First-principles data

1. CuAuSn₈ (space group C222, No. 21), under biaxial strain of +1.6% in the (010) plane, other dimensions fixed: r²SCAN calculated band gap Eg 0.0 eV
2. VSn₂PtS₈ (space group P2/m, No. 10), -3.6% axial strain along [100] at fixed cross-section: PBEsol+DMFT calculated band gap Eg 0.0 eV
3. ZrMnPt₂ (space group Pmmm, No. 47), (001) plane strained biaxially by -1%: PBEsol+DMFT (remark: not the ground state) calculated band gap Eg 0.0 eV
4. CaLaIrZn (space group Amm2, No. 38), uniaxially strained by -2.25% along [001]: HSEsol+SOC calculated band gap Eg 0.0 eV
5. CdAlAsTe (space group R3m), on the lattice of CdAlSbTe: MS2 calculated band gap Eg 0.4 eV
6. AuSi2 (space group I4/mmm): HSE06 calculated band gap Eg 0.0 eV
7. ordered MgSe₀.₁₂₅Te₀.₈₇₅ (space group Pmm2, No. 25): HSE06 calculated band gap Eg 3.0 eV
8. C₁₈H₁₀S₄ (space group P-1, No. 2), at a pressure of 8 GPa: LMBJ calculated band gap Eg 0.7 eV
9. MoSeTe (space group Pm, No. 6), (001) plane strained biaxially by -1.5%: r2SCAN+D3(BJ) calculated band gap Eg 0.0 eV
10. ScCu₄Cd (space group F-43m, No. 216): r²SCAN calculated band gap Eg 0.0 eV
11. C₃H₃BrN₂S₃ (space group P2₁/m, No. 11): HSE06+D3(BJ) calculated band gap Eg 2.3 eV
12. Al4P3Sb (space group P-4m2): HSE06 calculated band gap Eg 1.3 eV
13. Ba₂Ir₂Al₇Cd (space group P2/m, No. 10): HSE06 calculated band gap Eg 0.0 eV
14. CsCuAs (space group C2/m, No. 12): LDA calculated band gap Eg 0.0 eV
15. Sr2RhZn (space group R3m): r²SCAN calculated band gap Eg 0.0 eV
16. Ta₃TiC₂Ge₂ (space group P3m1, No. 156): HSEsol calculated band gap Eg 0.0 eV